crystal, space group, system, theory, remark, result
NiCl₂(10-14) slab, -, "reaction Ni* + 2 Cl* + 2 NH3(g) → Ni vacancy + Ni(NH2)2(g) + 2 HCl(g) at a top Ni atom (originally bonded to 5 Cl), lateral cell area of 1.44 nm²", rev-vdW-DF2//r2SCAN+rVV10, r2SCAN+rVV10 missed its lab check on which materials etch; another spin state is close in energy; its electronic state is in doubt, overall reaction energy per atom removed 4.46 eV
MgAl₂O₄ spinel, Fd-3m, "Er_Al defect, using elemental reference phases for the atomic chemical potentials", r2SCAN with HSE06 band edges, the guest's 4f shell is frozen; not checked against measurements, formation energy with Fermi level in mid gap 0.85 eV; most stable charge with Fermi level in mid gap 0.00 e